* LuSc$_3$AlN$_5$ (R3m, No. 160): PBE (remark: doubtful: the gap is so narrow that the bands may be inverted) hole conductivity effective mass (directional harmonic mean) 0.390 m_e
* TiNbSi2 (Immm): PBEsol electronic density of states near the Fermi level (within about 0.2 eV) 0.489 states/eV per atom, mean Fermi speed 5.252 10⁵ m/s
* KLaTi$_2$O$_6$ (Fm$\bar{3}$m, No. 225): MACE-MPA-0 (machine-learned potential) volume per atom 12.1 Å3/atom
* Na$_2$MgGeO$_4$ (C2/m, No. 12), +3% (001) biaxial strain: PBEsol volume per atom 10.8 Å3/atom